| crystal | system | method | result |
|---|---|---|---|
| HfH3(CH3O) + AlH3 → HfH4 + AlH2(CH3O) ligand-exchange transition state in the gas phase | S = 0 pathway | ωB97X-D3(BJ) | bond-forming Al···O distance 2.29 angstrom; forming-bond Al-O Mayer BO 0.24 |
| transition state of the gas-phase ligand exchange Rh(acac)(cod) + AlI3 → Rh(cod)I + Al(acac)I2 | singlet path, step 1 of 2; acac: acetylacetonate, cod: 1,5-cyclooctadiene | ωB97X-D3(BJ) | distance between the Al and O atoms that become bonded in the reaction 2.05 angstrom; Mayer bond order of the new Al–O bond made by the reaction 0.53 |